DFT results

1. interstitial B at the coincidence interface of Si-terminated CoSi2(111) with β-Si3N4(0001), most stable site, one solute atom per 0.49 nm², matched at 4:1 surface cells, rotated by 0°, Si3N4 strained by -1.2% and -1.2%: r²SCAN (remark: an idealized interface, with no sites tried inside the Si3N4) shortest B-Si distance from the solute 2.17 Å, Bader charge of the B solute -1.36 e, Voronoi volume of the B solute 12.0 Å³